Simulation summary

Formula, System, Theory, Remark, Reaction energy of the ligand's uptake [eV]
amorphous HfF4, "reaction Hf* + PMe3(g) → Hf(PMe3)* at a top Hf atom (originally bonded to 6 F), 1.39 nm² cell", rev-vdW-DF2//r2SCAN+rVV10, not checked against measurements; one site of one small amorphous model, -1.39
clean (-111) facet of m-ZrO2, "reaction Zr(Me2amd)* + H(Me2amd)(g) → Zr(Me2amd)2* + H* (on O) (Me2amd = N,N'-dimethylacetamidinate) at a top Zr atom (originally bonded to 6 O), 1.33 nm² surface cell", HSE06-D3(BJ)//r2SCAN+rVV10, not checked against measurements; a state may be metastable, -0.97
α-cristobalite SiO2(101) at a surface fluorine density of 4.9 nm⁻², "reaction Si* + F* + SiI4(g) → SiI* + SiFI3(g) at a top Si atom (originally bonded to 3 O and 1 F), 1.63 nm² surface cell", ωB97M-V//r2SCAN+rVV10, not checked against measurements, 0.13
(001) facet of CuCl2, "reaction Cu(dmae)* + Cl* + Hdmae(g) → Cu(dmae)2* + HCl(g) (dmae = 2-dimethylaminoethoxide) at a top Cu atom (originally bonded to 4 Cl), 1.67 nm² surface cell", HSE06-D3(BJ)//r2SCAN+rVV10, not checked against measurements; a ligand is more a radical than an anion; a lower magnetic state may exist; a state may be metastable; its electronic state is in doubt, 0.92
bare (010) face of beta-phase Ga2O3, "reaction Ga(acac)* + Hacac(g) → Ga(acac)2* + H* (on O) at a top Ga atom (originally bonded to 3 O), 1.37 nm² surface cell", RPBE//r2SCAN+rVV10, "not checked against measurements; a state may be metastable; crowded by its periodic images; the surface is metastable, as it has a lower form", -1.61
(100) facet of δ-ZnCl2, "reaction Zn* + TMEDA(g) → Zn(TMEDA)* (TMEDA = tetramethylethylenediamine) at a top Zn atom (originally bonded to 4 Cl), 1.82 nm² surface cell", HSE06-D3(BJ)//r2SCAN+rVV10, not checked against measurements, -1.01
(111) facet of CaF2, "reaction Ca(CH3)* + F* + CH4(g) → Ca(CH3)2* + HF(g) at a top Ca atom (originally bonded to 7 F), 1.52 nm² surface cell", rev-vdW-DF2//r2SCAN+rVV10, not checked against measurements, 3.16
(001) facet of SnF4, "reaction Sn(acac)3* + F* + Hacac(g) → Sn(acac)4* + HF(g) at a top Sn atom (originally bonded to 6 F), 1.65 nm² surface cell", RPBE//r2SCAN+rVV10, "not checked against measurements; a state is an ion pair, not a neutral adsorbed molecule; a state may be metastable; crowded by its periodic images", 0.73
fluorinated α-phase Al2O3(0001) with 15.3 F per square nanometre, "reaction AlI* + F* + SiI4(g) → AlI2* + SiFI3(g) at a top Al atom (originally bonded to 3 O and 3 F), 1.37 nm² surface cell", r2SCAN+rVV10, not checked against measurements, 1.42
bare anatase TiO2(101), "reaction Ti(OCH3)3* + CH3OH(g) → Ti(OCH3)4* + H* (on O) at a top Ti atom (originally bonded to 5 O), 1.55 nm² cell", RPBE//r2SCAN+rVV10, not checked against measurements; a state may be metastable, 0.44
β-ZrF4(-111), "reaction ZrBr2* + F* + HBr(g) → ZrBr3* + HF(g) at a top Zr atom (originally bonded to 6 F), 1.80 nm² cell", ωB97M-V//r2SCAN+rVV10, not checked against measurements; a state may be metastable, 0.49
Cu(111) with an adatom, "reaction CuCl* + PF3(g) → CuCl(PF3)* at the added Cu atom (originally bonded to 3 Cu), 1.37 nm² cell", RPBE//r2SCAN+rVV10, not checked against measurements, -0.43
clean amorphous HfO2 surface, "reaction Hf(CH3COO)2* + CH3COOH(g) → Hf(CH3COO)3* + H* (on O) at a top Hf atom (originally bonded to 5 O), 1.19 nm² surface cell", RPBE//r2SCAN+rVV10, not checked against measurements; a state may be metastable; one patch of a glass that a learned potential made, 0.20
(0001) facet of LaF3, "reaction La(py)* + pyridine(g) → La(py)2* (py = pyridine) at a top La atom (originally bonded to 9 F), 1.33 nm² surface cell", HSE06-D3(BJ)//r2SCAN+rVV10, not checked against measurements; a state may be metastable, -0.04
"GaN(0001), with three F for every four top Ga atoms", "reaction Ga(CH3)* + F* + Al(CH3)3(g) → Ga(CH3)2* + AlF(CH3)2(g) at a top Ga atom (originally bonded to 3 N and 3 F), 1.40 nm² surface cell", rev-vdW-DF2//r2SCAN+rVV10, not checked against measurements; a state may be metastable; the polar slab has an unscreened field, 1.28
pristine α-Fe2O3(01-12), "reaction Fe(acac)* + Hacac(g) → Fe(acac)2* + H* (on O) at a top Fe atom (originally bonded to 5 O), 1.35 nm² surface cell", rev-vdW-DF2//r2SCAN+rVV10, not checked against measurements; a state may be metastable; crowded by its periodic images, -0.48
β-ZrF4(100), "reaction Zr(NMe2)* + F* + HNMe2(g) → Zr(NMe2)2* + HF(g) at a top Zr atom (originally bonded to 6 F), 1.54 nm² cell", ωB97M-V//r2SCAN+rVV10, not checked against measurements; a state may be metastable, 1.06
amorphous AlOF, "reaction Al* + F* + H2(g) → AlH* + HF(g) at a top Al atom (originally bonded to 4 F and 2 O), in a rebuilt form of the surface, 1.39 nm² cell", RPBE//r2SCAN+rVV10, not checked against measurements; one site of one small amorphous model, 1.71
surface-fluorinated rutile-type SnO2(110) with an areal F density of 9.3 nm⁻², "reaction Sn* + F* + HCOOH(g) → Sn(HCOO)* + HF(g) at a top Sn atom (originally bonded to 5 O and 1 F), 1.29 nm² surface cell", ωB97M-V//r2SCAN+rVV10, not checked against measurements; a state may be metastable; sensitive to the slab's thickness, 0.08
(110) facet of MgF2, "reaction Mg* + F* + HCOOH(g) → Mg(HCOO)* + HF(g) at a top Mg atom (originally bonded to 5 F), 1.58 nm² surface cell", r2SCAN+rVV10, not checked against measurements, -0.38
bare bixbyite In2O3(111), "reaction In(acac)* + Hacac(g) → In(acac)2* + H* (on O) at a top In atom (originally bonded to 5 O), 1.78 nm² cell", r2SCAN+rVV10, not checked against measurements; a state may be metastable, -1.19
"fluorinated wurtzite ZnO(10-10), with 11.9 F per nm²", "reaction Zn* + F* + Ga(NMe2)3(g) → Zn(NMe2)* + GaF(NMe2)2(g) at a top Zn atom (originally bonded to 4 F and 1 O), 1.34 nm² cell", RPBE//r2SCAN+rVV10, "not checked against measurements; the surface is metastable, as it has a lower form", -0.08
5-fold site on the ScF3(100) surface, "reaction Sc* + CO(g) → Sc(CO)* at a top Sc atom (originally bonded to 5 F), 1.62 nm² surface cell", r2SCAN+rVV10, not checked against measurements, -0.69
GaF3 in amorphous form, "reaction GaCl* + F* + HCl(g) → GaCl2* + HF(g) at a top Ga atom (originally bonded to 5 F), 1.39 nm² surface cell", RPBE//r2SCAN+rVV10, not checked against measurements; a state may be metastable; one site of one small amorphous model, 0.09